Calculated properties

Cu4Co3Hf3 (space group P3m1) by PET-OMat-S (machine-learned potential) → formation energy from the elements 0.3 eV atom⁻¹
GePb6C6Sn (space group R3m) by MACE-MPA-0 (machine-learned potential) → formation energy from the elements 1.2 eV atom⁻¹
RhIrGe4 (space group P4/mmm) by RPA@r2SCAN → formation energy from the elements -0.2 eV atom⁻¹
HfTe3Se (space group Ama2) by DFT-PBEsol → formation energy from the elements -0.6 eV atom⁻¹